Simulation summary

According to LAK on r²SCAN geometries, a Ga atom (neighbours O at 1.87, 1.91, 1.96 and 2.02 Å; H at 1.75 Å; nearest metal Ga at 2.95 Å; 1.75 Å from the defect) at an O vacancy holding one H (charge 0; as H on metal; the missing O was bonded to 3 Ga; nearest metals Ga at 1.3 Å, Ga at 1.7 Å, Ga at 2.8 Å, Ga at 3.3 Å and Ga at 3.5 Å) in amorphous gallium-zinc oxide (5:1 Ga:Zn) (remark: not checked against measurements; a learned potential made the glass; the isotropic part lacks core polarization; this form is never the stable one in HSE06) has a Ga-69 isotropic HFCC of 768 MHz, a smallest-magnitude ⁶⁹Ga A-tensor principal value of 738 MHz, a ⁶⁹Ga HFC tensor principal value of intermediate magnitude of 739 MHz and a ⁶⁹Ga hyperfine tensor eigenvalue of greatest magnitude of 826 MHz.
According to rev-vdW-DF2//r²SCAN+rVV10, the removal of one surface atom as MoO3(g) on monolayer MoS<sub>2</sub> with 8.6 × 10¹⁴ cm⁻² of its sulfur atoms replaced by oxygen (1.40 nm² cell) (remark: not checked against measurements; an upper bound; its electronic state is in doubt) has an E<sub>removal</sub> (easiest site found, any ligands from the surface) of 10.50 eV.
At the HSE06 ΔSCF on r²SCAN geometries level, N substituting for O adjacent to the O vacancy in m-ZrO<sub>2</sub> (charge +1, on the O site with 3 Zr at 2.05 to 2.16 Å and the O site with 4 Zr at 2.15 to 2.27 Å, atom: N with 4 Zr at 2.08 to 2.30 Å and 1 O at 2.67 Å, part of the defect) (remark: such values missed their lab check) shows a N 1s core-level shift with respect to N_O in the -1 charge state of 0.84 eV.
According to scalar-relativistic CCSD(T), an isolated pair of neutral I and Bi atoms (lowest electronic state found, relative to the separate atoms) (remark: not checked against measurements) has a V(r = 0.8 Å) of 981.7 eV, a V(r = 0.9 Å) of 621.4 eV, a V(r = 1 Å) of 396.7 eV and a V(r = 1.1 Å) of 256.9 eV.
At the DFT (r2SCAN) level, H in an interstitial position adjacent to H in an interstitial position in monoclinic HfO<sub>2</sub> (charge 0) shows a Bader atomic charge at a single O site (distance to defect centre: 3.0 Å) of -1.36 e, a Bader atomic charge at a single Hf site (distance to defect centre: 3.0 Å) of 2.64 e, a Bader atomic charge at a single O site (distance to defect centre: 3.1 Å) of -1.36 e, a mean QTAIM charge q(Hf) of 2 atoms 3.2 Å from the centre of the defect of 2.65 e, a Bader atomic charge at a single Hf site (distance to defect centre: 3.6 Å) of 2.64 e and a Bader atomic charge at a single Hf site (distance to defect centre: 4.3 Å) of 2.65 e.
At the harmonic transition-state theory on optB88-vdW//rev-vdW-DF2 level, the reaction Ru(EtCp)2* → Ru(cyclo[C(CH2CH2)CHCHCHCH])(EtCp)* + H* on Ru(10-11) (remark: the same calculation in rev-vdW-DF2 missed its lab check on barriers) shows a log10 of the forward rate coefficient in s⁻¹ at 200 °C of 4.6, a log10 of the forward rate coefficient in s⁻¹ at 300 °C of 5.9, a log10 of the forward rate coefficient in s⁻¹ at 400 °C of 6.9, a log10 k<sub>b</sub> (s⁻¹ per site, unit coverages) at 300 °C of -15.2 and a base-10 logarithm of the reactive sticking coefficient at 300 °C of 0.0.
At the DD-RSH-CAM level, Mg substituting for Si in 3C-SiC (space group F-43m) shows a luminescence band width at room temperature for capture of an electron by the defect with charge 0 of 0.37 eV.
According to rev-vdW-DF2, the reaction Al(CH3)(Cp)* → Al(CH3)* + (Cp)* on Al-terminated Al3Ti(110) (remark: this method puts whole depositions too far uphill) has a ΔE<sub>r</sub> (each adsorbed species calculated separately) of -0.05 eV.
At the PBE0-D3(BJ)//ωB97X-D3(BJ) level, gaseous ZnMe(CH2tBu) (name: methyl(neopentyl)zinc) shows a vertical ionization potential of 8.60 eV.
At the RPBE//rev-vdW-DF2 level, the reaction cyclo[CH(SiCl2)CHCHCHCH]* → cyclo[CH(SiCl)CHCHCHCH]* + Cl* on Si-terminated TaSi2(10-12) (remark: not checked against measurements) shows a ΔE<sub>r</sub> (each adsorbed species calculated separately) of -0.23 eV.
At the transition-state theory on r²SCAN+rVV10 level, the reaction [C4H9O3P]H* + MoO2Cl2 → [C4H9O3P]MoO2Cl* + HCl at a full inhibitor layer of butylphosphonic acid (bound by BuPO3H2 + OH* → PC4H10O3* + H2O; 3.4 per nm²), less one molecule per cell, on amorphous SiO<sub>2</sub> with 4.1×10¹⁴ OH/cm² (1.45 nm² cell, gas at 10 Pa) (remark: not checked against measurements; a chelated product may be lower; one patch of a glass that a learned potential made; the slab has a lower form; with estimated vibrations) shows a log10(r<sub>net</sub> / s⁻¹) per site at 250 °C, competing reactions neglected of 4.0, a log10(r<sub>net</sub> / s⁻¹) per site at 400 °C, competing reactions neglected of 3.5 and a log10(r<sub>net</sub> / s⁻¹) per site at 550 °C, competing reactions neglected of 3.1.
According to DFT (r2SCAN), a Zn atom (with a share of the trapped electrons; neighbours O at 1.88 and 2.03 Å; H at 1.76 Å; nearest metal In at 2.68 Å; 1.47 Å from the defect) at an O vacancy holding one H (charge -1; as H on metal; the missing O was bonded to 2 In and 2 Zn; nearest metals Zn at 1.5 Å, In at 2.1 Å, In at 2.2 Å, Zn at 2.4 Å and In at 3.4 Å) in amorphous In-Ga-Zn-O (In:Ga:Zn = 2:1:1) (remark: such values missed their lab check; a learned potential made the glass; it may ionize in a larger cell; metals trap two of the electrons, and in HSE06 such forms are almost never as stable as charge +1) has a ⁶⁷Zn quadrupole coupling C_Q (eQV_zz/h) of -17.2 MHz and an asymmetry parameter of the nuclear quadrupole interaction of 0.86.
According to PBE0-D3(BJ)//ωB97X-D3(BJ), the gas-phase ion-pair formation e⁻ + ZnEt(iBu) → Zn(iBu)⁺ + C2H5⁻ + e⁻ (remark: not checked against measurements) has a thermochemical onset at 0 K of 9.81 eV.
According to rev-vdW-DF2, Mo(cyclo[CCHCHCHCH])Cp adsorbed on Si-terminated tetragonal MoSi2(112) (remark: some starts fell apart, so it may be short-lived) has a Bader net charge Q<sub>ads</sub> of -1.45 e, an adsorption-induced work function change at a coverage of one adsorbate per 1.65 nm² of -0.71 eV and a highest-frequency harmonic mode of the adsorbate of 3154 cm⁻¹.
According to HSE06 on r²SCAN+rVV10 geometries, layered hexagonal phase of ZnO with titanium on 2.08% of the cation sites and a compensating cation-vacancy concentration of 2.08% of those sites, constrained to stay flat (stress-free, one quasi-random Zn46TiO48 cell) (remark: not checked against measurements) has a total energy relative to the wurtzite structure of 111.1 meV per formula unit.
According to LAK on r²SCAN geometries, an O atom (bonded to 2 In and 1 Ga; to 2 In, 1 Ga and 1 Zn without the defect; 2.88 Å from the defect) at an O vacancy holding one H (charge +1; as H on metal; the missing O was bonded to 1 In, 2 Ga and 1 Zn; nearest metals Zn at 2.0 Å, Ga at 2.2 Å, In at 2.3 Å, Zn at 3.3 Å and Ga at 3.4 Å) in a-InGaZnO<sub>4</sub> (remark: such values missed their lab check; a learned potential made the glass; includes a lasting rearrangement of the glass; the sign means little, as η is near 1) has a C_Q(¹⁷O) of -2.22 MHz.